| Crystal | Case | Functional | E_HOMO − E_vac of the slab before the reaction step [eV] | Energy of the slab's lowest unoccupied state relative to the vacuum level before reaction [eV] | Outward dipole change Δμ per cell (TS − initial surface) [e Å] |
|---|---|---|---|---|---|
| α-cristobalite SiO2(101) with 4.9 single silanols per nm² | reaction O-GeH3* + H2O → O-GeH2(OH)* + H2 (co-reactant's ligand exchange; following O-H* + Ge2H6 → O-GeH3* + GeH4; the grafted Ge is bonded to one O of the surface; GeH3 = germyl), 1.63 nm² cell | r²SCAN+rVV10 | -7.93 | -1.46 | -0.06 |